otherwise H-covered Si(110), band of the Si-Si stretch of SiH3 bonded to Si (mixed with the Ge-Si stretch of SiH2 bonded to Ge and Si; one mode per cell) at the reacting site after the step Si2H6(g) → Si2H5* + H* (at two bonded surface atoms (bare Ge and bare Ge)), 1.3 nm² cell by r2SCAN+rVV10 (remark: not checked against measurements; this method's intensities are noisy on Si and Ge, and weak ones by twofold or more; the product may have lower forms) => infrared intensity (per cell, field normal to the surface) 0.8 km/mol
hydroxylated (101) face of α-cristobalite SiO2 with 4.9 OH nm⁻² present as single silanols, band of the bend of OH bonded to Si (the 3rd highest in wavenumber of 3 such; one mode per cell) at the reacting site after the step O-H* + SiMe2(NMe2)2 → O-SiMe2(NMe2)* + HNMe2, 1.6 nm² cell by r2SCAN+rVV10 (remark: not checked against measurements; the product may have lower forms) => infrared intensity (per cell, field normal to the surface) 44 km/mol
bare β-Si3N4(0001), band of the antisymmetric deformation of CH3 bonded to C (mixed with the antisymmetric deformation of CH3 bonded to N; scissor of CH2 bonded to C and N; 10 modes per cell) at the reacting site after the step Hf(NEtMe)4 → Hf(NEtMe)3* + NEtMe*, 1.5 nm² cell by GGA-PBEsol (remark: not checked against measurements; the product may have lower forms) => infrared intensity (per cell, field normal to the surface) 33 km/mol